r²SCAN+rVV10 gives SiMe3(NHSiMe3) adsorbed on bare GaN(10-10) (coverage 0.55 per nm², intact) (remark: at best metastable, as a reacted form is lower in r2SCAN+rVV10) a shortest bond length between an N atom of the adsorbate and an Ga atom of the surface of 2.16 Å, a shortest H···N hydrogen-bond distance in N-H···N, adsorbate as donor of 2.10 Å, a largest change in d(Si–N) from the free to the adsorbed molecule of 0.090 Å, a largest change in d(N–H) from the free to the adsorbed molecule of 0.034 Å and a largest change in d(Si–C) from the free to the adsorbed molecule of -0.015 Å.

r²SCAN+rVV10 gives N2H4 adsorbed on hydroxylated β-Ga2O3(010), with 5.8 terminal OH and 5.8 bridging OH per nm² (coverage 0.73 per nm², intact) a shortest bond length between an N atom of the adsorbate and an Ga atom of the surface of 2.11 Å, a shortest N-H···O hydrogen bond length, from adsorbate H to acceptor O of 2.19 Å, a largest change in d(N–H) from the free to the adsorbed molecule of 0.010 Å and a largest-magnitude change in N-N bond length on adsorption (signed) of 0.009 Å.